Computed values

Crystal & System & Functional & Average outward displacement of the defect's nearest neighbors [Å] & Maximum host-atom displacement [Å] \\
\hline
alpha-WSi₂ & neutral W vacancy, 27-site supercell & DFT (LDA) & -0.029 & 0.043 \\